Crystal & Symmetry & Case & Theory & Remark & Result \\
\hline
h-boron nitride & P6$_3$/mmc & substitutional Mg impurity at the B site, at the measured lattice, charge 0, spin 1/2, about C1 symmetry, nucleus: B with 3 N at 1.41 to 1.47 Å, 3.97 Å from the atom with the most spin & HSE06 & - & ¹¹B quadrupolar coupling constant C$_Q$ 3.64 MHz; electric field gradient asymmetry parameter 0.21; Voronoi spin population of the atom 0.006 electrons; s-orbital spin population in the atom's PAW sphere 0.001 electrons; spin-up minus spin-down p occupation in the atom's PAW sphere 0.004 electrons \\
w-aluminium nitride & - & substitutional B impurity at the Al site complexed with a substitutional C impurity at the N site, charge +2, spin 1/2, about Cs symmetry, nucleus: B with 2 N at 1.50 to 1.51 Å and 1 C at 1.54 Å, part of the defect, 1.54 Å from the atom with the most spin & r2SCAN on HSE06 geometries & - & ¹¹B quadrupolar coupling constant C$_Q$ 4.46 MHz; Voronoi spin population of the atom -0.008 electrons \\
zinc-blende gallium monoarsenide & - & substitutional B impurity at the Ga site complexed with a substitutional O impurity at the As site, charge 0, spin 1/2, about C3v symmetry, nucleus: B with 3 As at 2.06 Å, part of the defect and with the most spin & r2SCAN on HSE06 geometries & this charge is never the stable one & ¹¹B quadrupolar coupling constant C$_Q$ 0.13 MHz; Voronoi spin population of the atom 0.597 electrons \\
periclase (magnesium monoxide) & - & substitutional B impurity at the Mg site complexed with an O-site vacancy, charge 0, spin 1/2, about Cs symmetry, nucleus: B with 2 O at 1.50 Å and 3 Mg at 2.48 to 2.51 Å, part of the defect and with the most spin & HSE06 & - & ¹¹B quadrupolar coupling constant C$_Q$ -1.67 MHz; electric field gradient asymmetry parameter 0.83; Voronoi spin population of the atom 0.500 electrons; s-orbital spin population in the atom's PAW sphere 0.116 electrons; spin-up minus spin-down p occupation in the atom's PAW sphere 0.190 electrons \\